Crystal & Space group & Case & Theory & Remark & Surface formation energy [J m⁻²] \\
\hline
Bi2TeSe2 & R3m & (11-20) surface plane & r2SCAN+rVV10 & - & 0.57 \\
Sc2GeTe4 & I-42d & (100) surface plane & r2SCAN+rVV10 & perhaps lowered by a distortion & 0.40 \\